DFT results

With DFT-PBEsol, we obtain for HfO8SiSn2 (Pmmm, orthorhombic) (remark: doubtful: a label or description may not fit the structure that was computed) a total energy with respect to the Immm-ordered phase of 61.71 meV/atom. Calculations on Cs3Au2I (C2/c) with DFT-r2SCAN yield a total energy with respect to the Immm-ordered phase of -0.444 meV/atom.